[r2SCAN] Ba3Mg4Si4 (Immm): colour CIELAB (L*) = 78, colour CIELAB (a*) = -2, colour CIELAB (b*) = -2, colour CIELAB (C*) = 3
[r2SCAN] Cu2AuGe4 (C2/m): colour CIELAB (L*) = 89, colour CIELAB (a*) = -1, colour CIELAB (b*) = 0.00, colour CIELAB (C*) = 1
[r2SCAN] HfRh (Pnma): colour CIELAB (L*) = 75, colour CIELAB (a*) = 2, colour CIELAB (b*) = -1, colour CIELAB (C*) = 2
[r2SCAN] V (Pm-3n): colour CIELAB (L*) = 82, colour CIELAB (a*) = -1, colour CIELAB (b*) = 6, colour CIELAB (C*) = 6
[r2SCAN] Ti2CuSi2 (C2/m): colour CIELAB (L*) = 75, colour CIELAB (a*) = 0.00, colour CIELAB (b*) = 3, colour CIELAB (C*) = 3
[r2SCAN] Co3Zn4 (I4/mmm): colour CIELAB (L*) = 81, colour CIELAB (a*) = -2, colour CIELAB (b*) = 2, colour CIELAB (C*) = 3
[r2SCAN] β-Ti2Be17: colour CIELAB (L*) = 76, colour CIELAB (a*) = 4, colour CIELAB (b*) = 2, colour CIELAB (C*) = 4
[r2SCAN] BaZn3P3 (Pm-3n): colour CIELAB (L*) = 57, colour CIELAB (a*) = -2, colour CIELAB (b*) = -12, colour CIELAB (C*) = 12
[r2SCAN] Ru2SiB2 (I4/mmm): colour CIELAB (L*) = 72, colour CIELAB (a*) = -2, colour CIELAB (b*) = -1, colour CIELAB (C*) = 2
[r2SCAN] Ti5Sb3S (P6_3/mcm): colour CIELAB (L*) = 75, colour CIELAB (a*) = 1, colour CIELAB (b*) = 4, colour CIELAB (C*) = 4
[r2SCAN] Y3Pt2AuZn3 (P-62m): colour CIELAB (L*) = 77, colour CIELAB (a*) = -8, colour CIELAB (b*) = -1, colour CIELAB (C*) = 8
[r2SCAN] ZrAl2Ge (I4/mmm): colour CIELAB (L*) = 81, colour CIELAB (a*) = 0.00, colour CIELAB (b*) = -1, colour CIELAB (C*) = 1
[r2SCAN] TbCo2Ge2 (I4/mmm): colour CIELAB (L*) = 71, colour CIELAB (a*) = 2, colour CIELAB (b*) = 0.00, colour CIELAB (C*) = 2
[r2SCAN] Ta4ZnB (P4/mcc): colour CIELAB (L*) = 79, colour CIELAB (a*) = 1, colour CIELAB (b*) = 3, colour CIELAB (C*) = 3
[r2SCAN] Ni2AuSn2Sb2 (R-3m): colour CIELAB (L*) = 83, colour CIELAB (a*) = 0.00, colour CIELAB (b*) = 2, colour CIELAB (C*) = 2
[r2SCAN] WIr2Pt4 (C2/m): colour CIELAB (L*) = 85, colour CIELAB (a*) = 1, colour CIELAB (b*) = 0.00, colour CIELAB (C*) = 1
[r2SCAN] Nb4C2BiAs (P-6m2): colour CIELAB (L*) = 79, colour CIELAB (a*) = -1, colour CIELAB (b*) = 5, colour CIELAB (C*) = 5
[r2SCAN] hexagonal close-packed Ru: colour CIELAB (L*) = 88, colour CIELAB (a*) = -3, colour CIELAB (b*) = -2, colour CIELAB (C*) = 3
[r2SCAN] Y2MgAu3Al4 (P-4m2): colour CIELAB (L*) = 73, colour CIELAB (a*) = 0.00, colour CIELAB (b*) = -1, colour CIELAB (C*) = 1
[r2SCAN] BaIrGa3 (Pm-3m): colour CIELAB (L*) = 72, colour CIELAB (a*) = 3, colour CIELAB (b*) = -4, colour CIELAB (C*) = 5
[r2SCAN] Rh3Zn2Ga (P4/mmm): colour CIELAB (L*) = 76, colour CIELAB (a*) = -1, colour CIELAB (b*) = 0.00, colour CIELAB (C*) = 2
[r2SCAN] BaPdAu2 (R-3m): colour CIELAB (L*) = 74, colour CIELAB (a*) = 2, colour CIELAB (b*) = 2, colour CIELAB (C*) = 2
[r2SCAN+rVV10] LaSc2Te4 (Cmcm): colour CIELAB (L*) = 66, colour CIELAB (a*) = -2, colour CIELAB (b*) = -4, colour CIELAB (C*) = 5
[r2SCAN] Sr4Au2In5 (P2/m): colour CIELAB (L*) = 82, colour CIELAB (a*) = 1, colour CIELAB (b*) = 12, colour CIELAB (C*) = 12